Simulation summary

Within r²SCAN+rVV10, against HSE06's band edges, As on Se's site in Se2S7 (P31) is found to have a donor transition level below the conduction band minimum of 2.65 eV, an acceptor ionisation energy (EA − EV) of 1.84 eV, a depth of the defect's deepest level from the nearer band edge of 1.10 eV, a peak position of the acceptor luminescence band of 1.62 eV and a classical energy barrier to non-radiative capture at the defect of 2.90 eV.